Simulation summary

With DFT-r2SCAN, we obtain for Ba2S3 (space group I4_1md) a high-frequency dielectric constant ε∞ (r2SCAN) of 4.90.
With DFT-HSE06, we obtain for ordered Mg0.25Cd0.75S (space group Pmn2_1) a theoretical smallest direct gap of 2.78 eV and a bandgap calculated with spin–orbit coupling (SOC) of 2.76 eV.
Calculations on FeB-type LaSi with DFT-r2SCAN yield an enthalpy of formation of -0.80 eV atom⁻¹. Experiment gives it a formation enthalpy of -130 kJ/mol (298 K).
Calculations on CsCl-type RuSi (space group Pm-3m) with r2SCAN+rVV10 yield a cell volume per atom of 12.3 Å³ per atom.
With DFT-r2SCAN, we obtain for CuMg30AlO32 (space group P4/mmm) an enthalpy of formation of -2.90 eV atom⁻¹.
With DFT-r2SCAN, we obtain for Pt32N (space group P-43m) (no spin) an enthalpy of formation of 0.06 eV atom⁻¹.
Calculations on Y5PS4 (space group I4/m) with r2SCAN+rVV10 yield a net spin moment of 0.00 μ_B/atom.
With r2SCAN+rVV10, we obtain for Ga3Y (space group P6_3/mmc) a net spin moment of 0.00 μ_B/atom.
Calculations on Sc5Sb3S (space group P6_3/mcm) with r2SCAN+rVV10 yield an enthalpy of formation of -1.31 eV atom⁻¹.
Calculations on ZnY4Te3 (space group Cmcm) with r2SCAN+rVV10 yield a K0 of 64 GPa.
With DFT-r2SCAN, we obtain for Ca3Si2O7 (space group Ima2) a ρ_calc of 3.00 g/cm3, an E_hull (compound itself excluded from the hull) of 1 meV/atom and an atomization energy per atom of 6.26 eV atom⁻¹. When it is measured, the density is 2.98 g/cm³ (kilchoanite).
With r2SCANh, we obtain for CdBe15Si16As32 (space group I-4) a net spin moment of 0.00 μ_B/atom.
Calculations on WK2O4 (space group C2/m) with G0W0 from r2SCAN yield a theoretical G0W0 band gap of 7.37 eV.
With DFT-r2SCAN, we obtain for ordered Mg0.8Hg0.2S (space group Cmc2_1) a ρ_calc of 3.26 g/cm3, an E_hull (compound itself excluded from the hull) of 28 meV/atom and an atomization energy per atom of 3.57 eV atom⁻¹.
Calculations on IrPrBr (space group P-3m1) with r2SCAN+D4 yield an equilibrium crystal shape (ECS) elongation of 1, a flatness of the Wulff polyhedron of 12.48, a dominant facet family's share of the equilibrium crystal shape (ECS) area of 86 %, a weighted surface energy of the Wulff shape of 0.21 J/m2 and a Wadell sphericity of the Wulff polyhedron of 0.39.
With DFT-r2SCAN, we obtain for AlB2-type CrB2 (11-22) a WF of 4.88 eV. Experimentally, CrB2 (P6/mmm) has a work function of 3.36 eV (thermionic constant term, thermionic emission).
Calculations on PtRb2As2 (space group Cmcm) with DFT-r2SCAN yield a cell volume per atom of 31.0 Å³ per atom.
With DFT-r2SCAN, we obtain for Ruddlesden–Popper Sn2Ba3O7 a ρ_calc of 6.81 g/cm3, an E_hull (compound itself excluded from the hull) of -1 meV/atom and an atomization energy per atom of 5.26 eV atom⁻¹.
Calculations on Bi4GeTe7 (space group P-3m1) with optB86b-vdW yield a cell volume per atom of 33.3 Å³ per atom.
Calculations on Al16Pd7Hf6 (100) (space group Fm-3m) with r2SCAN+rVV10 yield a WF of 4.47 eV.
With r2SCAN+rVV10, we obtain for InHgBa3 (space group Pmc2_1) (remark: the magnetic order is undecided) a largest site-resolved magnetic moment of 0.13 Bohr magnetons, a magnetic polarization J of 0.01 T and an absolute value of the spin polarization at EF of 12 %.
With DFT-r2SCAN, we obtain for Cr3Si-type PtTi3 (310) a surface energy per unit area of 2.30 J/m2.
With r2SCAN+rVV10, we obtain for La3SbSe2 (space group Immm) a modulus of rigidity of 36 GPa and a Young's modulus of 92 GPa.
With DFT-r2SCAN, we obtain for a neutral oxygen vacancy defect in Ta5Sr2O9 (space group P4/mmm) a total magnetic moment difference (cell with one vacancy minus perfect cell) of 0.00 Bohr magnetons.